We ran DFT (r2SCAN) on NiRh3Zn6 (space group P21/m) and found that its formation energy is -0.37 eV per atom.
When Ca7Sb3N2 (space group I4/mmm) is calculated with r2SCAN+rVV10, the mean ε2 over 800–2500 nm (interband only, no Drude term) is 6.4.
We ran DFT (r2SCAN) on Ca3Fe2Ni4 (space group C2/m) and found that its average volume per atom is 18.1 Å³/atom.
We ran DFT (r2SCAN) on Li6CaAmO6 (space group P-31c) and found that its energy above the hull (EAH) is 39 meV/atom, its E_coh per atom is 4.56 eV per atom, its calculated density is 4.58 g/cc and its formation energy per atom including spin-orbit coupling is -2.381 eV per atom.